Computed values

Nb3B4As (P-6m2, no. 187) | r²SCAN | formation enthalpy -0.8 eV/atom
HgIrSc2 (Fm-3m, no. 225) | PBE | formation enthalpy -0.6 eV/atom
TiSnO4 (P2/c) | r²SCAN | mass per unit volume 5.79 g/cm^3 | E_coh per atom 5.80 eV/atom
EuCaOTe (P4/nmm, no. 129) | r²SCAN | mass per unit volume 5.78 g/cm^3 | signed distance to the hull of all other phases (positive above) 65 meV per atom | E_coh per atom 4.87 eV/atom | total DOS at the Fermi energy 0.13 per eV per atom
Ag2Cu2Mg3Ho (Pn-3m, no. 224), no spin | r²SCAN | average volume per atom 18 Å³ per atom
RhTaAs (Pnma, no. 62) | r²SCAN | formation enthalpy -0.5 eV/atom
CuFe3O6 (P21) | r²SCAN | mass per unit volume 5.50 g/cm^3 | signed distance to the hull of all other phases (positive above) 49 meV per atom | E_coh per atom 4.87 eV/atom
Sb2O3 (Cmc2_1, no. 36) | PBE | total magnetic moment per atom 0.0 μ_B/atom
CrCaHO2 (P4_2/mnm, no. 136) | r2SCAN+rVV10 | total magnetic moment per atom 0.0 μ_B/atom
ScCu3Ba4O8 (I4/mmm, no. 139) | r2SCANh | mass per unit volume 5.98 g/cm^3
BaTa2O6 (P-31m) | DD-r2SCANH with spin-orbit coupling | DD-r²SCANH Eg(min. direct) − Eg(fundamental) 0.18 eV
LiMn2GaO6 (P31c) | r2SCAN+U | calculated smallest direct band-gap energy Eg,dir 2.00 eV
BiNaTe2 (R-3m, no. 166) | r2SCAN+rVV10 | average volume per atom 32 Å³ per atom
AgKO2 (Cmcm, no. 63) | PBE | total magnetic moment per atom 0.0 μ_B/atom
Cu3CsO2 (P-3m1, no. 164) | r²SCAN | formation enthalpy -0.8 eV/atom
RbCr2AsSe2 (P-6m2) | r2SCAN+rVV10 | mass per unit volume 5.36 g/cm^3 | signed distance to the hull of all other phases (positive above) 19 meV per atom | E_coh per atom 3.65 eV/atom